Computed values

r2SCAN on r2SCAN+rVV10 geometries predicts that a Ti atom (in C4H12N2Ti; bonded to 2 N, and to 4 Ru of the surface) of the adsorbed product of the step Ti(NMe2)3* → Ti(NMe2)2* + NMe2* (earlier: Ti(NMe2)4 dissociates at its bond to NMe2) on uncovered (0001) face of ruthenium (coverage 0.99 per nm²) (remark: the product may have lower forms) has a ground-state Bader charge of Ti of 1.58 e, a q<sub>Bader</sub>(Ti) with the core hole (hole charge included) of 1.21 e and a Bader electrons gained by the adsorbate upon core-hole creation (overestimates the charge transfer) of 1.22.
r2SCAN with HSE06 band edges gives a Ni dopant on a Ti site (Ni<sub>Ti</sub>) in cubic SrTiO<sub>3</sub> (with the pure elements as reservoirs) (remark: not checked against measurements) a formation energy (E<sub>F</sub> = E<sub>g</sub>/2) of 7.58 eV and a ground-state defect charge for E<sub>F</sub> − E<sub>V</sub> = E<sub>g</sub>/2 of -2 e.
DFT-r2SCAN predicts that an O atom (bonded to 2 Ga and 1 Zn at 1.83 to 2.00 Å) (the lower in coupling of 2 such) in amorphous ternary oxide containing gallium and zinc in a mole ratio of 1 to 1 (defect-free, quenched sample 1) (remark: such values missed their lab check; a learned potential made the glass) has a C_Q(¹⁷O) of 5.18 MHz and an asymmetry parameter η of the electric field gradient tensor of 0.53.
LAK on r2SCAN geometries predicts that an O atom (bonded to 3 Ga; to 2 Ga and 1 Zn without the defect; 2.36 Å from the defect) at interstitial H (charge -1; as a hydroxyl; nearest metals Ga at 2.3 Å, In at 2.4 Å, Ga at 2.6 Å, Zn at 2.6 Å and In at 2.6 Å) in amorphous InGaZnO_x (In/Ga/Zn molar ratio 1/2/1) (remark: such values missed their lab check; a learned potential made the glass; metals trap two of the electrons, and in HSE06 such forms are almost never as stable as charge +1; includes a lasting rearrangement of the glass) has a C_Q(¹⁷O) of 3.80 MHz.
HSE06 on r2SCAN+rVV10 geometries predicts that a free-standing (0001) film of 2 cation layers cut from wurtzite (P63mc) AlN (bare, faces named by its polarization as cut) (remark: not checked against measurements; the film left that phase as it relaxed, and what it became depends on the search) has a slab energy in excess of the bulk crystal divided by the total area of both surfaces of 1.333 J/m2, a ΔE vs. bulk WZ (P63mc) of 693.0 meV per cation and an electron potential energy in vacuum outside the positive polar surface minus that outside the negative one of 0.00 eV.
r2SCAN+rVV10 gives a free-standing (011) slab of polar orthorhombic (Pca21) ZrO<sub>2</sub> with 8 cation layers (polar axis c, with 1 × (O²⁻ added on the positive face and O²⁻ taken off on the negative face) per 38 Å² cell) (remark: not checked against measurements; it may have no barrier to the lower form; only metastable) an electron potential energy in vacuum outside the positive polar surface minus that outside the negative one of 1.43 eV.
r2SCAN+rVV10 predicts that the reaction Si-N + H2O → Si-OH + H-N of one molecule with one Si-N bond in a-SiCN:H with 21 at.% H (modeled as Si<sub>46</sub>N<sub>32</sub>C<sub>26</sub>H<sub>28</sub>) (at one 1.79 Å bond picked as typical, with the attacked Si bonded to 3 N and 1 C, and the leaving N to 3 Si at angles of 116° and 120° to the bond) (remark: this method missed its lab check on reaction energies; the glass is a bond-switching model; this glass's gap and easiest reactions may be those of defects; the attacked bond doesn't fully break) has an E(product) − E(empty glass) − E(free molecule) of 0.44 eV.
PBE0-D3(BJ)//ωB97X-D3(BJ) gives the gas-phase dissociative ionization e⁻ + Ru(CO)3(PMe3) → Ru(CO)3 + PMe3⁺ + 2 e⁻ (remark: not checked against measurements) a thermochemical onset at 0 K of 9.81 eV.
ωB97X-D3(BJ) predicts that gaseous SiFClBr (name: bromochlorofluorosilyl radical) has a Hirshfeld atomic charge of Si of 0.35 e, a Hirshfeld atomic charge of F of -0.19 e, a Hirshfeld atomic charge of Cl of -0.09 e, a Hirshfeld atomic charge of Br of -0.07 e, a Hirshfeld spin population on the Si atom of 0.68 and a Hirshfeld spin population on the F atom of 0.06.
rev-vdW-DF2 gives HBr(ads) on N-precovered Mo(110) with an N areal density of 8.0 × 10^14 cm⁻² (1.12 nm² cell) a bromine–hydrogen bond length in the adsorbate of 1.45 Å.
r2SCAN-D4/SMD//B3LYP-D4 predicts that H<sub>3</sub>PO<sub>4</sub>-assisted hydrolysis of the Si–Ge bond in the SiGe cluster model SiH<sub>2</sub>(GeH<sub>3</sub>)-GeH<sub>3</sub> in aqueous solution (3 further explicit waters, etchant at 1 mol/L, an alternative to the lowest path found, direct path with no adduct) (remark: this method missed its lab check; ωB97M-V's barriers for Ge and SiGe are far above those from measured etch rates) has a Gibbs free energy barrier at 25 °C (largest rise from the reactants or any preceding minimum) of 124.6 kJ/mol.
HISS predicts that a Co dopant on a B site (Co<sub>B</sub>) in cubic BAs (space group F-43m, cubic) (net spin 2 μB at charge 0 and 3 μB at charge -1) (remark: such values missed their lab check) has a vertical transition energy for radiative electron capture, initial charge state 0 of 1.70 eV, a vertical absorption energy for exciting an electron from the defect at charge -1 to the conduction band of 1.88 eV, a photon energy of vertical emission on hole capture at charge -1, if radiative of 0.27 eV and a vertical valence-band-to-defect transition energy, initial charge 0 of 0.45 eV.